Computed values

[r2SCAN+rVV10] TaNb3Te8 (P-6m2): 5p-projected electron count per Te site in the occupied bands = 4.2, Te 5p-band center vs. EF (occupied states) = -2.83 eV
[r2SCAN] La₂Mg₆In₃ (P-62m, #189): 5p-projected electron count per In site in the occupied bands = 3.2, In 5p-band center vs. EF (occupied states) = -1.63 eV
[r2SCAN+U] sodium iron phosphate (Pnma, #62): 3d-projected electron count per Fe site in the occupied bands = 6.2, DOS-weighted average of E − E_VBM over occupied Fe 3d states = -3.15 eV, 3p-projected electron count per P site in the occupied bands = 1.1, DOS-weighted average of E − E_VBM over occupied P 3p states = -6.56 eV, 2p-projected electron count per O site in the occupied bands = 5.1, DOS-weighted average of E − E_VBM over occupied O 2p states = -4.30 eV
[r2SCAN+rVV10] BiAlO₃ (R-3, #148): 6s-projected electron count per Bi site in the occupied bands = 1.6, DOS-weighted average of E − E_VBM over occupied Bi 6s states = -8.31 eV, 6p-projected electron count per Bi site in the occupied bands = 1.6, DOS-weighted average of E − E_VBM over occupied Bi 6p states = -3.11 eV, 3p-projected electron count per Al site in the occupied bands = 0.7, DOS-weighted average of E − E_VBM over occupied Al 3p states = -3.55 eV